Computed values

DFT (PBE) gives a neutral K interstitial in KAu4Sn2 (I4/mcm) (28-atom cell) a maximum host-atom displacement Δr_max of 0.695 Å.
DFT (PBE) gives Ga at the Al position in Zr4CdAlC2 (P-6m2) (-0.75% (0001) epitaxial strain, dopant fraction 1/4) a substitution energy of -0.26 eV.
DFT (PBE) gives a film with its surfaces parallel to the (101) planes of GeO2 (approximately 7 Å thick, with S on the outermost O sites) an electron affinity χ of 5.15 eV.
PET-MAD-S 1.6 (machine-learned potential) gives Ag12AlSiSb2 (Fmm2) a VRH shear modulus G of 20.95 GPa, a Hill Young's modulus EH of 58.29 GPa, a Γ-point frequency of the computational cell's topmost phonon branch of 206.8 1/cm and a ΔE_mix vs. Pmm2 Ag6SiSb and Pmm2 Ag6AlSb of -0.796 meV/atom.
DFT (r2SCAN) predicts that the Zr3Ti2VC6 (010) surface (C2/m) (thickness t = 4.8 Å) has a DOS within ~0.2 eV of EF of 0.524 states/eV per atom.
DFT (PBEsol) predicts that CdMg3SeTeS2 (Pmm2) has a bulk modulus K of 50 GPa.
DFT (r2SCAN) gives the Hf2VRh (110) surface (P4/mmm) (thickness t = 9.1 Å) a DOS within ~0.2 eV of EF of 0.909 states/eV per atom.
DFT (PBE) predicts that Si5Ge3Sn2 (R3m) has a formation energy of 0.11 eV/atom.